Within r²SCAN+rVV10, the ligand transfer F* + Hacac → acac* + HF, which hands acac to a top Zr atom (originally bonded to 5 F and 3 O) on F-terminated m-ZrO$_2$($\bar{1}$11) (18.0 F nm⁻²) (surface unit cell of 1.33 nm²) (remark: the starting site has a lower form; the surface is metastable, as it has a lower form) is found to have a TS Bader partial charge on the reacting Zr atom of 2.81 e, a TS Bader partial charge on the reacting F atom of -0.73 e and a TS Bader partial charge on the reacting H atom of 0.76 e. The ligand transfer F* + AlCl(CH3)2 → Cl* + AlF(CH3)2, which hands Cl to a top Zr atom (originally bonded to 6 F; already with 1 Cl in place of as many F) on ZrF$_4$ (β polymorph), (100) surface (surface unit cell of 1.54 nm²) was studied in r²SCAN+rVV10, where its TS Bader partial charge on the reacting Zr atom equals 2.76 e, its TS Bader partial charge on the reacting F atom equals -0.83 e, its TS Bader partial charge on the reacting Al atom equals 2.40 e and its TS Bader partial charge on the reacting Cl atom equals -0.64 e.